Compound	Space group	System	Method	Remark	Result
Cs2SnCl3Br	I4mm	(100) surface plane, 5.5 Å thick layer	MACE-MPA-0 (machine-learned potential)	-	surface energy 0.10 J/m2
HfZr2PtAu2Al3	Amm2	-	r2SCAN	-	ΔHf -0.88 eV atom⁻¹
BaSnRhGe2	Fmm2	-	PET-OMat-S (machine-learned potential)	-	K0 69 GPa
Hf2NiC	Cmcm	(001) surface, 6.7 Å film	r2SCAN	-	surface energy 2.63 J/m2
PtSnTe	Pca21	(100) surface plane, 13.0 Å thick layer	PBEsol	-	surface energy 0.93 J/m2
Sr2AgGeSi2	Fmmm	Ga substituting for Si, 1 in 8	rSCAN	doubtful: it includes the strain energy of another functional's geometry	substitution energy E_sub 0.06 eV
CaCu4In	F-43m	neutral v_Cu, 24-atom supercell	r²SCAN+SOC	-	density of states within about 0.4 eV of the Fermi energy 0.429 states/eV per atom
ordered Ga0.5Al0.5Te0.125Se0.875	P3m1	neutral v_Se (site 7 of 7), 48-atom supercell	HSE06+D3(BJ)	-	calculated largest spacing between adjacent energy levels near the Fermi level 0.888 eV; calculated gap between the highest occupied and lowest unoccupied levels 0.888 eV